{"compound": "hexagonal tantalum mononitride", "space_group": "P6̄2m, No. 189", "system": "V_Ta–P complex, lowest in energy of the symmetry-distinct Ta sites, P–N coordination number 3", "method": "DFT (r2SCAN)", "shortest P-N interatomic distance [Å]": 1.80, "P offset from the closest perfect-lattice Ta position (a vacancy) [Å]": 0.53}